When F6NiTa [Fm-3m] is calculated with MACE-MPA-0 (machine-learned potential), the lowest optical phonon frequency at Γ (imaginary shown as negative) is -48.28 cm⁻¹.
We ran SevenNet-l3i5 (machine-learned potential) on CoPdPtY4 [P2/m] and found that its lowest optical phonon frequency at Γ (imaginary shown as negative) is 40.76 cm⁻¹.